transition-state theory on r2SCAN+rVV10 gives the reaction O-H* + Ir(MeCp)(chd) → O-Ir(chd)* + MeCpH (Ir(MeCp)(chd) = (1,3-cyclohexadiene)(methylcyclopentadienyl)iridium) at a full inhibitor layer of (dimethylamino)trimethylsilane (bound by SiMe3(NMe2) + H* → SiC3H9* + C2H7N; 2.8 per nm²) on amorphous SiO2 with 4.1 OH/nm² (1.45 nm² cell, gas at 10 Pa) (remark: not checked against measurements; from a constrained structure, not a true saddle; one patch of a glass that a learned potential made; the final products' energy is unknown; the slab has a lower form; with estimated vibrations) a log10 of the net rate per site in s⁻¹, ignoring competing reactions (150 °C) of -39.7, a log10 of the net rate per site in s⁻¹, ignoring competing reactions (250 °C) of -32.3 and a log10 of the net rate per site in s⁻¹, ignoring competing reactions (350 °C) of -27.2.
transition-state theory on optB88-vdW//r2SCAN+rVV10 predicts that the reaction [C4H10N]* + MoO2Cl2 → Cl* + [C4H10N]MoO2Cl* at a full inhibitor layer of butylamine (bound by BuNH2 → C4H10N* + ½ H2; 5.6 per nm²), less one molecule per cell, on clean TiN (100) facet (1.78 nm² cell, gas at 10 Pa) (remark: not checked against measurements; from a constrained structure, not a true saddle; in the adsorbed product the ligand only bridges to the surface; no saddle was found; the product can fall back, so it assumes a further step that takes 1 s; the separated products may be too high; with estimated vibrations) has a log10 of the net rate per site in s⁻¹, ignoring competing reactions (250 °C) of -1.3, a log10 of the net rate per site in s⁻¹, ignoring competing reactions (400 °C) of -1.0 and a log10 of the net rate per site in s⁻¹, ignoring competing reactions (550 °C) of -0.9.
transition-state theory on ωB97M-V//r2SCAN+rVV10 predicts that the reaction [C6H5O3P]H* + Hf(NMe2)4 → [C6H5O3P]Hf(NMe2)3* + HNMe2 (Hf(NMe2)4 = tetrakis(dimethylamido)hafnium) at a full inhibitor layer of phenylphosphonic acid (bound by PhPO3H2 + OH* → PC6H5O3* + H* + H2O; 3.3 per nm²), less one molecule per cell, on amorphous HfO2 with 6.7 OH/nm² (1.19 nm² cell, gas at 10 Pa) (remark: not checked against measurements; an upper limit; one patch of a glass that a learned potential made; the reference layer relaxed to a lower form; with estimated vibrations) has a log10 of the net rate per site in s⁻¹, ignoring competing reactions (150 °C) of 4.1, a log10 of the net rate per site in s⁻¹, ignoring competing reactions (250 °C) of 4.1 and a log10 of the net rate per site in s⁻¹, ignoring competing reactions (350 °C) of 4.0.
transition-state theory on optB88-vdW//r2SCAN+rVV10 gives the reaction Hf(NMe2)4 → C8H23HfN4* + H* (by C-H scission; Hf(NMe2)4 = tetrakis(dimethylamido)hafnium) at a full inhibitor layer of butyltrihydroxysilane (bound by Si(nBu)(OH)3 → SiC4H11O3* + ½ H2; 5.1 per nm²) on clean ruthenium (0001) surface (1.57 nm² cell, gas at 10 Pa) (remark: not checked against measurements; from a constrained structure, not a true saddle; the final products' energy is unknown; with estimated vibrations) a log10 of the net rate per site in s⁻¹, ignoring competing reactions (150 °C) of -81.0, a log10 of the net rate per site in s⁻¹, ignoring competing reactions (250 °C) of -66.8 and a log10 of the net rate per site in s⁻¹, ignoring competing reactions (350 °C) of -57.1.
transition-state theory on rev-vdW-DF2//r2SCAN+rVV10 gives the reaction MoO2Cl2 → MoOCl2* + O* at a full inhibitor layer of aniline (bound by aniline → C6H6N* + ½ H2; 3.5 per nm²) on (2×1) oxygen-covered W(110) surface (½ ML in threefold sites) (1.70 nm² cell, gas at 10 Pa) (remark: not checked against measurements; from a constrained structure, not a true saddle; the product can fall back, so it assumes a further step that takes 1 s; the top may be a constrained point on the way into the layer; with estimated vibrations) a log10 of the net rate per site in s⁻¹, ignoring competing reactions (250 °C) of -13.0, a log10 of the net rate per site in s⁻¹, ignoring competing reactions (400 °C) of -13.2 and a log10 of the net rate per site in s⁻¹, ignoring competing reactions (550 °C) of -13.4.
transition-state theory on r2SCAN+rVV10 gives the reaction [C6H8]H* + RuO4 → [C6H8]ORuO2(OH)* at a full inhibitor layer of 1-hexyne (bound by BuCCH → C6H9* + ½ H2; 6.1 per nm²) on clean copper (111) surface (1.48 nm² cell, gas at 10 Pa) (remark: not checked against measurements; an unconfirmed saddle; each molecule is taken to wait as the bound ion; the adsorbed precursor is ionized, so this holds only at about one per cell; with estimated vibrations) a log10 of the net rate per site in s⁻¹, ignoring competing reactions (250 °C) of -1.8 and a log10 of the net rate per site in s⁻¹, ignoring competing reactions (350 °C) of -1.7.
transition-state theory on optB88-vdW//r2SCAN+rVV10 gives the reaction Mo(NtBu)2(NMe2)2 → Mo(NtBu)2(NMe2)* + NMe2* (Mo(NtBu)2(NMe2)2 = bis(tert-butylimido)bis(dimethylamido)molybdenum) on bare Co(0001) (1.47 nm² cell, gas at 10 Pa) (remark: r2SCAN+rVV10 missed its lab check on sticking probabilities; crowded by its periodic images; from a constrained structure, not a true saddle; with estimated vibrations) a log10 of the net rate per site in s⁻¹, ignoring competing reactions (150 °C) of 4.2, a log10 of the net rate per site in s⁻¹, ignoring competing reactions (250 °C) of 4.1, a log10 of the net rate per site in s⁻¹, ignoring competing reactions (350 °C) of 4.1 and a log10 of the net rate per site in s⁻¹, ignoring competing reactions (450 °C) of 3.6.
transition-state theory on HSE06-D3(BJ)//r2SCAN+rVV10 predicts that the reaction O-H* + Hf(NMe2)4 → O-Hf(NMe2)3* + HNMe2 (Hf(NMe2)4 = tetrakis(dimethylamido)hafnium) at a full inhibitor layer of bis(dimethylamino)dimethylsilane (bound by SiMe2(NMe2)2 + H* → SiC4H12N* + C2H7N; 2.0 per nm²) on amorphous MoO3 with 4.1 OH per nm² (a model of molybdenum's native oxide) (1.46 nm² cell, gas at 10 Pa) (remark: not checked against measurements; from a constrained structure, not a true saddle; one patch of a glass that a learned potential made; the true top may be higher; with estimated vibrations) has a log10 of the net rate per site in s⁻¹, ignoring competing reactions (150 °C) of 4.1 and a log10 of the net rate per site in s⁻¹, ignoring competing reactions (250 °C) of 4.1.